First-principles data

According to r²SCAN+U, Li4Co2OF7 (space group Pc) has a depth of the opposite-spin VBM below the overall VBM of 0.41 eV and a width of the fully spin-polarized energy window above the CBM of 2.16 eV.
At the r²SCAN+rVV10 level, K3Y3PuS8 (space group No. 166) shows a depth of the opposite-spin VBM below the overall VBM of 0.50 eV and a width of the fully spin-polarized energy window above the CBM of 1.15 eV.
According to r²SCAN+rVV10, ScPuBr5 (space group No. 11) has a depth of the opposite-spin VBM below the overall VBM of 2.77 eV and a width of the fully spin-polarized energy window above the CBM of 0.39 eV.
According to r²SCAN+U, Cs3MoF6 (space group No. 225) has a depth of the opposite-spin VBM below the overall VBM of 3.29 eV and a width of the fully spin-polarized energy window above the CBM of 0.13 eV.